{"compound": "Ca3LaPt2Si2", "space_group": "Pm", "method": "PBEsol", "N(E) within ~0.4 eV of E_F [states/eV per atom]": 0.629, "shear modulus (VRH average) [GPa]": 20.86, "E_Hill [GPa]": 55.95, "maximum phonon frequency at Γ (simulation cell) [1/cm]": 335.8, "alloy formation enthalpy from the P21/m parent compounds Ca2PtSi and La2PtSi [meV atom⁻¹]": 4.442, "Poisson's ratio (Hill)": 0.341}
{"compound": "CaIrB", "space_group": "C2/m", "method": "PBEsol", "N(E) within ~0.4 eV of E_F [states/eV per atom]": 0.288, "shear modulus (VRH average) [GPa]": 24.39, "E_Hill [GPa]": 67.82, "Poisson's ratio (Hill)": 0.390, "v_L (polycrystal) [km s⁻¹]": 4.213, "shear sound speed (polycrystalline) [km s⁻¹]": 1.787}
{"compound": "Sr2YRh4Sb3", "space_group": "P-4m2", "system": "Sb(i)^0 center, calculated in a cell of 30 atoms", "method": "r²SCAN+SOC", "N(E) within ~0.4 eV of E_F [states/eV per atom]": 0.569}
{"compound": "Pd9CuIn2", "space_group": "P4/mmm", "system": "In(Pd)^0 center (site 1 of 4), calculated in a cell of 24 atoms", "method": "HISS", "N(E) within ~0.4 eV of E_F [states/eV per atom]": 0.371}
{"compound": "Ba2CaRuO6", "space_group": "I4/m", "system": "Ca(Ba)^0 center, calculated in a cell of 30 atoms", "method": "MS1", "remark": "not the ground state", "N(E) within ~0.4 eV of E_F [states/eV per atom]": 0.302, "spin polarization near the Fermi level [%]": 92.50, "total spin moment m_s of the cell [μB]": 6, "maximum spin magnetic moment on a single atom [μB]": 1.396}
{"compound": "Cu2C3S3", "space_group": "P-1", "system": "Ru substituting for Cu (site 2 of 3), 25% Ru", "method": "PBEsol", "N(E) within ~0.4 eV of E_F [states/eV per atom]": 0.294}
{"compound": "Ti2CrCoPt2Al2", "space_group": "P-4m2", "method": "PBEsol", "N(E) within ~0.4 eV of E_F [states/eV per atom]": 0.588, "spin polarization near the Fermi level [%]": 11.82, "maximum spin magnetic moment on a single atom [μB]": 1.108}
{"compound": "MgLa2Cu3Zn4", "space_group": "P-4m2", "system": "Cu(Zn)^0 center (site 3 of 3), calculated in a cell of 30 atoms", "method": "OFR2", "remark": "doubtful: the cells may differ in a second way, such as a distortion that only some of them made, so their differences needn't come from the stated change", "N(E) within ~0.4 eV of E_F [states/eV per atom]": 0.694}